DFT results

We ran r2SCAN on Bi₄P₄TeS₃ in Pm, no. 6 (remark: doubtful: it includes the strain energy of another functional's geometry) and found that its E_form is 0.0 eV/atom.